Relaxed structures from a DFT study of Cu on Al's site at the Al core of the 90° Shockley partial in AlAs (F-43m)

They can include metastable forms and reference structures, such as a clean host or a free molecule. Learned potentials proposed many of the starting structures, and made any amorphous part.

The defect in the dipole's cell (Al287As288Cu, charge +2), relaxed in r2SCAN:
576
Lattice="19.6482 -19.728 0.0167 22.0094 19.728 -0.0284 0 0 16.0645" pbc="T T T"
As 20.474 -16.853 0.014
Al 22.772 -16.017 0.021
As 15.691 -13.567 0.014
As 22.652 -13.56 0.015
Al 18.016 -12.739 0.014
Al 24.941 -12.706 0.019
As 10.992 -10.288 0.021
As 17.982 -10.274 0.011
As 24.907 -10.256 0.01
Al 20.304 -9.453 0.008
Al 13.323 -9.441 0.012
Al 27.209 -9.436 0.004
As 13.356 -6.96 0.004
As 20.337 -6.989 0.005
As 27.229 -6.984 0.005
Al 15.705 -6.156 0.009
Al 22.656 -6.161 0.004
Al 29.54 -6.2 0.022
Al 8.664 -6.106 0.008
As 15.807 -3.69 0.015
As 22.779 -3.696 -0.002
As 29.607 -3.735 0.015
Al 3.845 -2.873 0.002
Al 18.171 -2.88 0.005
As 18.45 -0.426 0.034
Al 1.146 0.421 0.007
Al 20.807 0.419 0.002
As 35.489 2.826 0.009
As 21.146 2.867 -0.003
Al 23.489 3.711 -0.007
Al 37.817 3.7 -0.012
As 16.692 6.136 -0.002
As 30.647 6.105 0.037
As 23.618 6.17 -0.002
Al 19.002 6.967 -0.006
Al 25.955 6.988 0.003
Al 32.99 6.951 0.003
As 19.051 9.427 0.003
As 12.164 9.458 -0.012
As 26.007 9.457 -0.002
Al 14.468 10.238 0.026
Al 21.356 10.268 -0.007
Al 28.339 10.285 0.01
As 21.332 12.732 -0.011
As 28.343 12.766 -0.01
Al 16.734 13.49 -0.005
Al 23.642 13.56 -0.015
Al 18.904 16.83 -0.024
As 3.499 -0.421 0.056
Al 8.307 0.557 0.065
Al 30.629 3.624 0.097
As 14.441 12.681 0.073
Al 31.928 -3.013 0.229
As 32.488 -0.606 0.742
As 34.793 -0.616 1.747
Cu 10.571 0.713 1.691
As 28.839 -0.47 1.937
Al 24.325 0.428 1.932
As 17.005 -16.849 2.014
Al 19.318 -16.018 2.019
As 19.189 -13.562 2.018
As 26.097 -13.542 2.017
Al 14.484 -12.777 2.022
Al 21.497 -12.737 2.018
As 14.478 -10.294 2.019
As 21.458 -10.279 2.013
As 28.341 -10.251 2.011
Al 16.813 -9.458 2.02
Al 30.657 -9.501 2.01
Al 9.825 -9.436 2.03
Al 23.763 -9.448 2.016
As 30.647 -7.071 2.015
As 16.851 -6.985 2.022
As 23.79 -6.991 2.008
As 9.839 -6.944 2.02
Al 19.189 -6.167 2.014
Al 26.096 -6.174 2.008
Al 12.175 -6.088 1.996
As 5.067 -3.677 2.012
As 19.307 -3.702 2.016
As 26.19 -3.714 1.998
As 12.201 -3.59 1.969
Al 35.161 -3.047 2.016
Al 7.406 -2.852 2.013
Al 21.649 -2.868 2.001
Al 28.499 -2.928 2.014
Al 14.601 -2.848 1.998
As 7.145 -0.381 2.03
As 14.781 -0.381 1.972
As 21.96 -0.414 1.985
Al 4.701 0.439 2.014
Al 17.234 0.417 1.996
Al 39.359 0.429 1.969
As 4.292 2.877 2.007
As 17.658 2.851 1.994
As 24.661 2.874 1.987
As 10.896 3.01 1.955
Al 34.205 3.574 2.02
Al 6.564 3.738 1.992
Al 19.995 3.689 1.994
Al 27.038 3.674 1.998
Al 13.158 3.797 1.97
As 20.138 6.147 2.002
As 27.126 6.142 2.005
As 34.152 6.069 2.003
As 13.276 6.23 1.995
Al 29.476 6.944 2.047
Al 8.726 7.043 1.982
Al 15.585 6.988 2.006
Al 22.458 6.989 2.001
As 15.611 9.431 2.027
As 29.509 9.43 2.019
As 22.513 9.452 2.003
Al 17.909 10.252 2.01
Al 24.835 10.28 2.002
As 17.879 12.707 2.013
As 24.822 12.749 1.994
Al 20.171 13.546 1.998
Al 27.147 13.577 1.995
As 20.064 16.007 1.984
Al 22.354 16.847 1.979
As 22.044 19.305 1.984
Al 32.941 -6.296 2.123
As 31.764 2.778 2.153
As 32.898 -3.862 2.267
Al 31.075 0.411 2.472
As 11.049 -0.313 3.838
As 38.149 -0.425 3.919
Al 27.681 0.415 3.891
Al 35.761 0.413 3.885
As 20.485 -16.856 4.022
Al 22.78 -16.022 4.026
As 15.688 -13.576 4.023
As 22.649 -13.569 4.025
Al 18.014 -12.747 4.023
Al 24.942 -12.739 4.024
As 10.99 -10.298 4.034
As 17.985 -10.284 4.02
As 24.894 -10.29 4.021
Al 20.305 -9.46 4.019
Al 27.188 -9.473 4.018
Al 13.316 -9.431 4.021
As 20.342 -6.998 4.014
As 27.185 -7.038 4.018
As 13.337 -6.939 4.01
Al 29.502 -6.328 4.023
Al 22.658 -6.165 4.013
Al 8.657 -6.114 4.032
Al 15.687 -6.129 4.021
As 29.491 -3.91 4.006
As 36.302 -3.768 4.045
As 22.776 -3.705 4.004
As 8.636 -3.617 4.033
As 15.764 -3.649 4.024
Al 3.837 -2.882 4.016
Al 18.144 -2.864 4.012
Al 25.093 -2.876 4
Al 11.01 -2.805 4.006
As 3.549 -0.422 4
As 18.387 -0.406 4.007
As 25.372 -0.42 3.967
Al 1.194 0.423 3.993
Al 20.79 0.419 3.987
Al 8.176 0.548 4.026
Al 13.725 0.507 4.003
As 28.196 2.836 4.027
As 7.682 2.942 4.032
As 14.236 2.913 3.98
As 21.144 2.865 3.993
As 35.468 2.853 4.007
Al 16.571 3.696 4.007
Al 23.491 3.7 3.992
Al 37.814 3.692 3.986
Al 9.913 3.873 3.962
As 16.694 6.151 4.017
As 23.618 6.162 4.003
As 9.859 6.292 4.014
Al 32.989 6.939 4.018
Al 12.165 7.047 4.006
Al 19.006 6.972 4.012
Al 25.954 6.981 4.009
As 19.052 9.429 4.015
As 12.157 9.477 4.016
As 26.005 9.452 4.009
Al 14.474 10.222 4.044
Al 21.356 10.268 4.011
Al 28.336 10.278 4.02
As 21.331 12.73 4.006
As 28.336 12.761 4.007
Al 16.735 13.504 4.029
Al 23.639 13.556 4.001
As 23.537 16.019 3.988
Al 18.903 16.85 3.983
Al 30.615 3.617 4.148
As 30.641 6.098 4.079
As 14.458 12.655 4.089
Al 31.703 -3.037 4.269
As 31.18 -0.62 4.803
As 28.862 -0.614 5.774
As 34.823 -0.48 5.925
Al 39.344 0.418 5.933
As 16.986 -16.859 6.022
Al 19.307 -16.03 6.026
As 19.18 -13.572 6.031
As 26.087 -13.543 6.037
Al 14.52 -12.741 6.033
Al 21.49 -12.747 6.032
As 14.496 -10.27 6.022
As 21.45 -10.288 6.029
As 28.338 -10.239 6.034
Al 23.754 -9.457 6.025
Al 30.653 -9.482 6.046
Al 9.825 -9.446 6.045
Al 16.827 -9.449 6.024
As 9.834 -6.954 6.042
As 16.864 -6.981 6.011
As 23.774 -7.003 6.024
Al 19.198 -6.163 6.016
Al 26.08 -6.201 6.025
Al 12.174 -6.102 6.026
As 26.15 -3.751 6.019
As 5.032 -3.702 6.032
As 19.318 -3.701 6.002
As 12.204 -3.599 6.024
Al 28.462 -3.034 6.002
Al 7.352 -2.868 6.032
Al 21.656 -2.866 6.007
Al 35.14 -2.944 6.035
Al 14.603 -2.804 6.043
As 7.03 -0.399 6.001
As 21.955 -0.413 5.981
Al 4.653 0.429 6.002
Al 17.241 0.434 6.024
Al 24.296 0.439 5.981
Al 10.927 0.643 6.031
As 4.267 2.87 6.02
As 17.694 2.866 6.008
As 24.642 2.884 6.005
As 10.984 3.039 6.026
Al 6.533 3.735 6.045
Al 20.024 3.693 6.005
Al 27.006 3.695 6.01
Al 13.294 3.814 6.033
As 34.201 6.148 6.025
As 13.29 6.242 6.017
As 20.152 6.155 6.016
As 27.114 6.156 6.023
Al 15.603 7.002 6.036
Al 22.47 6.986 6.013
Al 8.71 7.055 6.02
As 22.515 9.45 6.018
As 29.502 9.44 6.035
Al 17.919 10.251 6.026
Al 24.835 10.27 6.018
As 17.892 12.699 6.026
As 24.811 12.738 6.012
Al 20.177 13.558 6.012
Al 27.132 13.557 6.015
As 20.067 16.021 5.994
Al 22.36 16.856 5.995
As 22.064 19.316 5.964
As 30.647 -7.047 6.053
Al 32.951 -6.288 6.109
As 14.776 -0.327 6.092
Al 34.284 3.685 6.051
Al 29.463 6.962 6.063
As 15.616 9.442 6.053
As 32.918 -3.85 6.195
As 31.945 2.83 6.172
Al 32.602 0.453 6.485
As 25.513 -0.408 7.936
Al 27.909 0.422 7.906
Al 35.989 0.394 7.885
As 20.469 -16.861 8.034
Al 22.761 -16.026 8.043
As 15.693 -13.572 8.042
As 22.647 -13.566 8.039
Al 18.018 -12.743 8.042
Al 24.932 -12.707 8.032
As 17.984 -10.278 8.035
As 24.904 -10.255 8.032
Al 13.325 -9.453 8.033
Al 20.304 -9.453 8.036
Al 27.203 -9.425 8.036
As 13.364 -6.974 8.008
As 20.338 -6.988 8.029
As 27.226 -6.976 8.037
Al 15.71 -6.156 8.017
Al 22.656 -6.156 8.029
As 36.298 -3.788 8.024
As 15.826 -3.689 7.994
As 22.778 -3.691 8.019
As 29.607 -3.734 8.048
Al 3.845 -2.87 8.048
Al 10.867 -2.895 7.996
Al 18.188 -2.869 8.01
Al 25.1 -2.856 8.017
As 10.203 -0.493 7.99
As 3.575 -0.408 8.048
As 18.5 -0.419 7.962
As 38.306 -0.432 7.975
Al 1.194 0.418 8.017
Al 20.839 0.425 7.98
As 35.491 2.825 8.04
As 7.645 2.894 8.05
As 21.163 2.873 8.013
As 28.223 2.859 7.999
As 14.41 3.042 8.038
Al 23.498 3.711 8.016
Al 37.822 3.696 8.017
Al 16.693 3.781 8.036
As 16.755 6.217 8.041
As 23.62 6.169 8.025
As 9.855 6.258 8.017
Al 32.988 6.948 8.037
Al 12.163 7.027 8.034
Al 19.054 7.015 8.032
Al 25.953 6.979 8.033
As 25.995 9.443 8.031
As 12.159 9.456 8.029
As 19.073 9.464 8.037
Al 21.375 10.289 8.028
Al 28.324 10.257 8.044
As 21.34 12.75 8.023
As 28.302 12.726 8.03
Al 16.736 13.493 8.029
Al 23.648 13.569 8.022
As 23.543 16.032 8.009
Al 18.911 16.832 8.008
As 10.991 -10.291 8.057
Al 8.614 -6.17 8.054
Al 29.54 -6.2 8.054
As 8.531 -3.706 8.06
Al 7.937 0.441 8.12
Al 30.626 3.623 8.128
Al 9.878 3.83 8.057
As 30.645 6.103 8.07
Al 14.466 10.239 8.063
As 14.441 12.682 8.107
Al 31.929 -3.013 8.262
Al 13.945 0.655 8.278
As 32.488 -0.606 8.778
Al 11.684 0.658 9.53
As 34.795 -0.615 9.779
As 12.283 -3.626 9.926
As 17.008 -16.85 10.045
Al 19.322 -16.021 10.05
As 19.189 -13.563 10.048
As 26.069 -13.516 10.035
Al 21.497 -12.738 10.049
As 14.483 -10.3 10.043
As 21.455 -10.278 10.043
As 28.334 -10.241 10.038
Al 16.817 -9.461 10.043
Al 30.651 -9.495 10.048
Al 23.758 -9.444 10.041
As 30.646 -7.066 10.049
As 16.856 -6.988 10.035
As 23.784 -6.985 10.037
Al 19.192 -6.163 10.037
Al 26.089 -6.164 10.039
Al 12.202 -6.113 9.999
As 19.316 -3.696 10.028
As 26.183 -3.704 10.029
Al 35.163 -3.046 10.049
Al 21.656 -2.86 10.025
Al 28.494 -2.924 10.045
Al 14.71 -2.838 10.005
As 28.828 -0.466 9.968
As 15.263 -0.435 10.033
As 21.969 -0.405 9.994
Al 17.532 0.413 10.033
Al 24.331 0.432 9.956
Al 39.386 0.43 9.997
As 4.236 2.863 10.039
As 17.759 2.871 10.036
As 24.665 2.879 10.019
As 10.978 2.972 10.022
Al 20.061 3.71 10.036
Al 27.039 3.677 10.031
Al 6.482 3.768 10.025
Al 13.244 3.835 10.023
As 27.128 6.145 10.039
As 34.153 6.067 10.035
As 20.174 6.167 10.038
As 13.302 6.262 10.048
Al 15.612 7.012 10.05
Al 22.483 7.001 10.038
Al 8.702 7.056 10.013
As 22.524 9.463 10.037
Al 17.92 10.267 10.047
Al 24.842 10.284 10.039
As 17.885 12.719 10.047
As 24.821 12.75 10.033
Al 20.177 13.556 10.034
Al 27.142 13.577 10.041
As 20.07 16.017 10.019
Al 22.361 16.855 10.018
As 22.086 19.316 10.009
Al 14.487 -12.781 10.051
Al 9.829 -9.431 10.068
As 9.849 -6.937 10.057
As 5.052 -3.684 10.063
Al 7.373 -2.819 10.098
Al 4.678 0.423 10.1
Al 34.206 3.572 10.052
Al 29.478 6.946 10.082
As 29.512 9.432 10.054
As 15.621 9.451 10.065
Al 32.941 -6.295 10.157
As 7.048 -0.363 10.234
As 31.762 2.779 10.185
As 32.899 -3.86 10.301
Al 31.068 0.412 10.503
As 11.851 -0.425 11.742
As 38.159 -0.421 11.943
Al 27.672 0.417 11.927
Al 35.768 0.415 11.913
Al 27.18 -9.461 12.045
Al 13.325 -9.441 12.047
As 13.355 -6.957 12.026
As 20.336 -6.99 12.047
As 27.18 -7.027 12.047
Al 15.707 -6.152 12.047
Al 22.653 -6.16 12.047
As 29.488 -3.906 12.037
As 15.818 -3.684 12.041
As 22.767 -3.697 12.039
Al 18.188 -2.865 12.043
Al 25.086 -2.87 12.036
Al 11.21 -2.797 11.975
As 25.358 -0.413 12.007
Al 14.125 0.39 12.016
Al 20.887 0.421 12.05
As 14.318 2.866 11.999
As 21.179 2.874 12.047
As 35.471 2.855 12.039
As 7.573 3.003 12.039
Al 16.613 3.698 12.029
Al 23.513 3.71 12.036
Al 37.818 3.694 12.019
Al 9.839 3.848 12.012
As 16.72 6.154 12.049
As 23.635 6.173 12.043
As 9.852 6.28 12.006
Al 19.024 6.979 12.043
Al 25.968 6.996 12.045
Al 12.153 7.051 12.042
As 19.06 9.435 12.048
As 26.022 9.469 12.044
Al 21.363 10.274 12.045
As 21.334 12.735 12.041
As 28.373 12.796 12.04
Al 23.642 13.561 12.039
As 23.535 16.023 12.029
Al 18.904 16.852 12.017
As 20.47 -16.857 12.064
Al 22.763 -16.024 12.071
As 15.69 -13.573 12.057
As 22.641 -13.568 12.061
Al 18.017 -12.744 12.056
Al 24.928 -12.724 12.055
As 10.994 -10.298 12.068
As 17.983 -10.279 12.053
As 24.885 -10.277 12.051
Al 20.304 -9.455 12.052
Al 29.499 -6.322 12.055
Al 8.697 -6.037 12.065
As 36.303 -3.765 12.079
As 8.738 -3.514 12.066
Al 3.834 -2.872 12.066
As 3.547 -0.413 12.101
As 18.544 -0.418 12.091
Al 1.197 0.423 12.054
As 28.194 2.838 12.063
As 30.642 6.099 12.114
Al 32.99 6.939 12.051
As 12.153 9.481 12.051
Al 14.471 10.225 12.08
Al 28.355 10.305 12.054
As 14.458 12.658 12.123
Al 16.736 13.506 12.064
Al 30.613 3.618 12.181
Al 31.701 -3.035 12.301
Al 8.122 0.617 12.306
As 31.175 -0.619 12.834
Al 10.459 0.659 13.395
As 28.857 -0.614 13.807
Al 12.207 -6.122 14.048
As 12.287 -3.647 14.035
Al 28.459 -3.033 14.035
As 34.823 -0.479 13.952
Al 24.305 0.441 14.042
Al 39.332 0.42 13.969
As 10.946 3.006 13.987
Al 20.023 3.695 14.05
Al 13.227 3.768 13.983
As 13.287 6.208 14.029
Al 22.471 6.99 14.05
Al 8.709 7.065 14.016
As 24.826 12.746 14.044
Al 20.173 13.553 14.046
Al 27.149 13.578 14.043
As 20.061 16.017 14.029
Al 22.352 16.854 14.031
As 22.043 19.314 14.007
As 16.984 -16.855 14.06
Al 19.305 -16.025 14.069
As 19.179 -13.567 14.069
As 26.074 -13.504 14.074
Al 14.521 -12.735 14.068
Al 21.49 -12.743 14.069
As 14.495 -10.263 14.062
As 21.448 -10.283 14.064
As 28.336 -10.229 14.052
Al 23.753 -9.457 14.063
Al 30.651 -9.474 14.076
Al 9.83 -9.431 14.074
Al 16.828 -9.447 14.063
As 16.861 -6.98 14.06
As 23.771 -7.002 14.059
As 30.645 -7.041 14.083
As 9.855 -6.936 14.064
Al 32.95 -6.285 14.141
Al 19.196 -6.163 14.059
Al 26.078 -6.201 14.06
As 26.146 -3.75 14.053
As 5.069 -3.684 14.059
As 19.316 -3.701 14.058
Al 14.672 -2.856 14.06
Al 21.657 -2.866 14.055
Al 35.139 -2.942 14.067
Al 7.391 -2.805 14.069
As 14.983 -0.405 14.142
As 21.97 -0.413 14.074
Al 4.638 0.428 14.142
Al 17.359 0.415 14.088
As 4.254 2.873 14.068
As 17.696 2.858 14.053
As 24.649 2.886 14.054
Al 27.01 3.7 14.05
Al 34.285 3.686 14.082
Al 6.502 3.783 14.055
As 34.203 6.148 14.057
As 20.153 6.154 14.053
As 27.12 6.163 14.06
Al 15.59 6.985 14.054
Al 29.467 6.971 14.098
As 15.614 9.428 14.083
As 22.52 9.453 14.052
As 29.51 9.451 14.068
Al 17.914 10.242 14.057
Al 24.841 10.279 14.051
As 17.889 12.692 14.059
As 32.917 -3.846 14.226
As 6.981 -0.377 14.247
As 31.946 2.831 14.203
Al 32.602 0.454 14.513
As 11.03 -0.321 15.702
Al 27.916 0.421 15.945
Al 35.981 0.394 15.917
Al 11.012 -2.788 15.984
As 25.523 -0.413 15.986
As 38.293 -0.434 16.008
Al 13.624 0.498 16.009
As 7.673 2.94 16.034
As 14.218 2.896 16.032
As 28.228 2.858 16.034
Al 16.553 3.679 16.048
Al 9.894 3.883 16.014
As 9.856 6.302 16.016
Al 12.167 7.028 16.038
As 23.541 16.023 16.037
As 36.294 -3.791 16.055
As 8.645 -3.615 16.061
Al 25.101 -2.86 16.056
